| Formula | Space group | System | Functional | Result |
|---|---|---|---|---|
| Cl2NbO | No. 71 | NSP calculation | r²SCAN | crystal density 3.28 g cm⁻³; cohesive energy per atom 5.04 eV/atom |
| AgCuGeHgTe4 | No. 82 | - | HSE | calculated direct band gap 0.28 eV; crystal density 6.50 g cm⁻³; E_hull (compound itself excluded from the hull) 5 meV atom⁻¹ |